DFT results

formula  symmetry  functional  result
intermetallic TiV₂W  F4̄3m  DFT-r2SCAN  states at Fermi level with spin-orbit coupling 0.91 per eV per atom; cohesive energy with spin-orbit coupling 5.36 eV/atom
intermetallic Ni₄Pt₁₅Cu  P4/mmm  DFT-r2SCAN  sizes of spin moments (with spin-orbit coupling, Ni) 1.03 μB
LiYb2OsO6  P21/c  DFT-r2SCAN  volume 11.1 Å³/atom
zirconium zinc silicide (ZrZnSi)  P6̄m2  DFT-r2SCAN  colour CIELAB (L*) 76; colour CIELAB (a*) 1; colour CIELAB (b*) 0.00; colour CIELAB (C*) 1
intermetallic Sc₂AuAl₃  Pmm2  DFT-r2SCAN  permittivity at 633 nm (ε1) -1.2; permittivity at 633 nm (ε2) 17
intermetallic TiWRh₆  P6̄m2  DFT-r2SCAN  mean Bader charge (Ti) 1.55 e; mean Bader charge (W) 1.08 e; mean Bader charge (Rh) -0.44 e
Sc4TiPt5  P4/mmm  DFT-r2SCAN  field gradient Vzz (Ti) 0.63 ×10²¹ V/m²; field gradient's asymmetry (Ti) 0.00; quadrupole coupling size (Ti) 3.78 MHz; highest NQR line (Ti) 0.810 MHz
scandium cobalt platinum carbide (Sc₂CoPtC)  P4/mmm  DFT-r2SCAN  Curie Weiss temperature 399 K
SrAl  P63/mmc  r2SCAN+rVV10  interband ε2 (0.5 eV) 48; interband ε2 (0.75 eV) 25; interband ε2 (1 eV) 19; interband ε2 (1.25 eV) 11; interband ε2 (1.5 eV) 16; interband ε2 (2 eV) 15
GdO₄I  Pca2₁  r2SCAN+rVV10  formation energy -1.91 eV/atom
intermetallic LiCe₂In₃  P6₃/mmc  DFT-r2SCAN  quadrupole coupling size (In) 227 MHz; highest NQR line (In) 37.1 MHz
ZrCu₂Te₂S  C2/m  DFT-r2SCAN  elastic constant (C44) 17.8 GPa; elastic constant (C55) 28.4 GPa; elastic constant (C66) 17.7 GPa; elastic constant (C15) 10.2 GPa; elastic constant (C25) 7.4 GPa; elastic constant (C35) 9.1 GPa
yttrium nickel silicide (Y₂Ni₅Si₃)  Ibam  DFT-r2SCAN  electrons per atom (filled shells, Y 4d) 2.2; band centre from the Fermi level (filled shells, Y 4d) -2.78 eV; electrons per atom (filled shells, Ni 3d) 8.9; band centre from the Fermi level (filled shells, Ni 3d) -2.20 eV; electrons per atom (filled shells, Si 3p) 3.1; band centre from the Fermi level (filled shells, Si 3p) -3.60 eV
intermetallic MgHfNi₂Bi₂  I4̄2d  DFT-HSE06  theoretical band gap 0.22 eV
intermetallic YCoZn₂  Cmcm  DFT-r2SCAN  volume 17.1 Å³/atom
C₁₀H₁₂N₂O₃S  P1̄  r2SCAN+rVV10  energy above hull 301 meV/atom; cohesive energy 4.67 eV/atom; density 1.48 g/cm³
Rb2ZnI4  P21/m  r2SCAN+rVV10  energy above hull 0.0 meV/atom; cohesive energy 2.61 eV/atom; density 4.19 g/cm³; formation energy with spin-orbit coupling -1.286 eV/atom
Ca2Pd2Cu  C2/c  DFT-r2SCAN  width of hyperbolic range 0.00 eV; mean interband ε2 from 800 to 2500 nm 28
cerium cadmium manganese oxide (CeCd₂MnO₆)  P2₁/c  r2SCAN+U  hole mass (along b) 1.6 m_e; hole mass (normal to the ab plane) 2.7 m_e; hole mass (along a) 3.6 m_e
radium gold fluoride (RaAuF₆)  P1̄  DFT-HSE06  theoretical least direct gap 2.66 eV; theoretical band gap with spin-orbit coupling 2.54 eV
ScFeC2  P4/nmm  DFT-r2SCAN  log moment slope with log volume 1.45; hydrostatic bulk modulus 177 GPa
Sc3NbCo4  I4/mmm  DFT-r2SCAN  formation energy -0.28 eV/atom
C₉H₈S₃  P2₁2₁2₁  r2SCAN+rVV10  hole mass (along a) 16 m_e; hole mass (along c) 21 m_e; hole mass (along b) 22 m_e
Ca7Mg3  C2/m  DFT-r2SCAN  absorption of a small sphere in water (400 to 700 nm) 61 μm²/μm³; absorption of a small sphere in water (700 to 1350 nm) 4.5 μm²/μm³
Ba₃SeS₂  C2/c  r2SCAN+SOC  r2SCAN gap with the coupling 2.37 eV
YNH₃Br₃  P1̄  r2SCAN+rVV10 shifted to the HSE06 gap  onset of direct absorption at 1 per μm 5.23 eV; theoretical onset above band gap 0.21 eV; onset of direct absorption at 10 per μm 5.51 eV; direct absorption at 589 nm 0.00 per μm; efficiency of an ideal solar cell 0.5 μm thick by direct absorption 0.0 %
intermetallic Ti₄FeIr₅  P4/mmm  DFT-r2SCAN  theoretical band gap 0.00 eV
rubidium potassium sulfide (Rb₂K₃S₃)  I4/m  r2SCAN+rVV10  electron density of states mass 5.1 m_e; effective density of conduction states at 300 K 2.9e+20 per cm³; distance to the next conduction band 2.57 eV; hole mass 7.4 m_e; hole density of states mass 6.6 m_e; effective density of valence states at 300 K 4.2e+20 per cm³
strontium iron oxide (Sr₂Fe₂O₅)  Pbam  r2SCAN+U  mean Bader charge (Sr) 1.60 e; mean Bader charge (Fe) 1.78 e; mean Bader charge (O) -1.36 e
intermetallic NbFe₄Al  F4̄3m  DFT-r2SCAN  reflectance (450 nm) 55 %; reflectance (550 nm) 58 %; reflectance (633 nm) 54 %; reflectance (650 nm) 56 %
Na2AuNpO6  C2/m  DFT-r2SCAN  theoretical band gap 0.79 eV
RuSe₃O₉  Cc  DFT-r2SCAN  Neel temperature 18 K; mean field temperature 55 K; Curie Weiss temperature -61 K; magnon bandwidth 15 meV; fastest magnon speed 11 km/s; slowest magnon speed 1.5 km/s